First-principles data

Within optB88-vdW, the HfZr₂TiN₂ (0 1 0) surface (Amm2) (7.6 Å thick) is found to have a density of states within about 0.2 eV of the Fermi energy of 0.897 states/eV per atom.
the MoP (112̄0) surface (P6̄m2) (8.1 Å thick) was studied in PBE, where its density of states within about 0.2 eV of the Fermi energy equals 0.952 states/eV per atom.
the TiNbC₂ (112̄0) surface (R3̄m) (6.2 Å thick) was studied in PBEsol, where its density of states within about 0.2 eV of the Fermi energy equals 0.555 states/eV per atom.
HfTi3 (P63/mmc) was studied in LDA, where its density of states within about 0.2 eV of the Fermi energy equals 1.215 states/eV per atom.
Within PBE, the ScTaC₂ (112̄0) surface (R3̄m) (4.8 Å thick) is found to have a density of states within about 0.2 eV of the Fermi energy of 0.476 states/eV per atom.
Within LDA, a 2D form of NbSe₂ (P6₃/mmc) (4-layer) is found to have a density of states within about 0.2 eV of the Fermi energy of 0.873 states/eV per atom.
Within PBEsol, the ZrTiSi₄ (0 1 0) surface (Pmmn) (7.2 Å thick) is found to have a density of states within about 0.2 eV of the Fermi energy of 0.358 states/eV per atom.
the WC-type NbN (112̄0) surface (8.8 Å thick) was studied in r²SCAN+rVV10, where its density of states within about 0.2 eV of the Fermi energy equals 0.531 states/eV per atom.
Within PBEsol, the WMoSi₄ (0 1 0) surface (Cmmm) (11.7 Å thick) is found to have a density of states within about 0.2 eV of the Fermi energy of 0.445 states/eV per atom.
Within r²SCAN+rVV10, a film with its surfaces parallel to the (110) planes of RuNiSi₂ (about 8 Å thick, with iridium in place of the outermost ruthenium) is found to have a density of states within about 0.2 eV of the Fermi energy of 0.457 states/eV per atom.
Within PBE, the CoNiSi₄ (1 0 0) surface (C2/m) (12.4 Å thick) is found to have a density of states within about 0.2 eV of the Fermi energy of 0.266 states/eV per atom.
The (110) surface of TiMnGa2 (Pmmm) (8.8 Å film) was studied in PW91, where its density of states within about 0.2 eV of the Fermi energy equals 0.897 states/eV per atom, its spin polarization near E_F equals -6.38 % and its largest single-site spin moment (m_max) equals 2.638 Bohr magnetons.
Within PBEsol, the Fe₂CoNi (1 1 0) surface (Pmmm) (6.1 Å thick) is found to have a density of states within about 0.2 eV of the Fermi energy of 1.127 states/eV per atom, a spin polarization near E_F of -63.65 % and a largest single-site spin moment (m_max) of 2.703 Bohr magnetons.
the Pb₂CGe (112̄0) surface (R3m) (9.9 Å thick) was studied in PBEsol (remark: doubtful), where its density of states within about 0.2 eV of the Fermi energy equals 0.411 states/eV per atom.
Within PBEsol, a film with its surfaces parallel to the (101̄0) planes of FeSe (about 10 Å thick, with sulfur in place of the outermost selenium) is found to have a density of states within about 0.2 eV of the Fermi energy of 1.164 states/eV per atom, a spin polarization near E_F of -38.44 % and a largest single-site spin moment (m_max) of 2.285 Bohr magnetons.
the MgCu (1 1 0) surface (P4mm) (8.8 Å thick) was studied in PBEsol, where its density of states within about 0.2 eV of the Fermi energy equals 0.377 states/eV per atom.